When NaHoS2 [#166] is calculated with r2SCAN, the clamped-ion dielectric permittivity ε(∞) is 4.78, the ε_ionic is 7.73, the optical refractive index is 2.19, the double refraction is 0.267, the below-bandgap Fresnel reflectance is 0.139 and the α_el is 11.9 Å³ per formula unit.
When MgGa2SnO6 [#146] is calculated with r2SCAN, the clamped-ion dielectric permittivity ε(∞) is 3.85, the ε_ionic is 8.73, the optical refractive index is 1.96, the double refraction is 0.033, the below-bandgap Fresnel reflectance is 0.106 and the α_el is 12.1 Å³ per formula unit.
We ran r2SCAN on La2Ti3O9 [P-1] and found that its clamped-ion dielectric permittivity ε(∞) is 4.70, its ε_ionic is 22.6, its optical refractive index is 2.17, its double refraction is 0.135, its below-bandgap Fresnel reflectance is 0.136 and its α_el is 24.4 Å³ per formula unit.
We ran r2SCAN+U and HSE06 on MoP2O7 [#205] (remark: has imaginary modes) and found that its clamped-ion dielectric permittivity ε(∞) is 3.13, its optical refractive index is 1.77, its double refraction is 0.000, its below-bandgap Fresnel reflectance is 0.077, its α_el is 14.1 Å³ per formula unit and its frequency of the highest polar LO mode is 1292 cm^-1.
We ran r2SCAN and r2SCAN+rVV10 on tetragonal bismuth chloride oxide [#129] and found that its clamped-ion dielectric permittivity ε(∞) is 5.57, its ε_ionic is 35.6, its optical refractive index is 2.36, its double refraction is 0.281, its below-bandgap Fresnel reflectance is 0.164 and its α_el is 8.03 Å³ per formula unit. Measurements on it find a refractive index of 2.15 (at 589 nm, 298 K) and a size of the birefringence of 0.03 (bismoclite, at 589 nm).
When indium vanadate [#141] is calculated with r2SCAN, the clamped-ion dielectric permittivity ε(∞) is 4.44, the ε_ionic is 15.8, the optical refractive index is 2.11, the double refraction is 0.137, the below-bandgap Fresnel reflectance is 0.127 and the α_el is 9.36 Å³ per formula unit.
When rutile SnO2 [P42/mnm] is calculated with r2SCAN, the clamped-ion dielectric permittivity ε(∞) is 4.12, the ε_ionic is 7.03, the optical refractive index is 2.03, the double refraction is 0.086, the below-bandgap Fresnel reflectance is 0.115 and the α_el is 4.41 Å³ per formula unit. When it is measured, the electronic permittivity is 4 (rutile), the refractive index is 2 (at 589 nm) and the size of the birefringence is 0.097 (cassiterite (rutile), at 589 nm).
We ran r2SCAN and r2SCAN+rVV10 on CH3NH3AsO2·H2O [#4] and found that its clamped-ion dielectric permittivity ε(∞) is 2.58, its ε_ionic is 2.69, its optical refractive index is 1.61, its double refraction is 0.107, its below-bandgap Fresnel reflectance is 0.054 and its α_el is 10.6 Å³ per formula unit.
We ran r2SCAN and r2SCAN+rVV10 on Ba6TeSe5 [#12] and found that its clamped-ion dielectric permittivity ε(∞) is 4.91, its ε_ionic is 7.14, its optical refractive index is 2.22, its double refraction is 0.001, its below-bandgap Fresnel reflectance is 0.143 and its α_el is 60.4 Å³ per formula unit.
When sodium octahydrotriborate [#31] is calculated with HSE06, the clamped-ion dielectric permittivity ε(∞) is 2.69, the optical refractive index is 1.64, the double refraction is 0.067, the below-bandgap Fresnel reflectance is 0.059 and the α_el is 8.27 Å³ per formula unit.
We ran HSE06 on Mg6HfO8 [Fm-3m] and found that its clamped-ion dielectric permittivity ε(∞) is 3.09, its optical refractive index is 1.76, its double refraction is 0.000, its below-bandgap Fresnel reflectance is 0.076 and its α_el is 15.4 Å³ per formula unit.
We ran HSE06 on indium telluride chloride [#14] and found that its clamped-ion dielectric permittivity ε(∞) is 5.74, its optical refractive index is 2.40, its double refraction is 0.252, its below-bandgap Fresnel reflectance is 0.169 and its α_el is 13.6 Å³ per formula unit.